Simulation summary

Ge2O6Sn [C2] was studied in SevenNet-l3i5 (machine-learned potential), where its polycrystalline shear modulus in the Voigt-Reuss-Hill approximation equals 16.49 GPa, its aggregate Young's modulus Y (VRH) equals 41.74 GPa, its VRH Poisson's ratio equals 0.266, its aggregate compressional wave velocity VP equals 3.481 km s⁻¹, its aggregate shear-wave velocity VS equals 1.966 km s⁻¹ and its elastic-constant Debye temperature TD equals 260.7 K.
Within PET-OMAD-S (machine-learned potential), Al3Sn [C2/m] is found to have a V/N of 19 Å³/atom.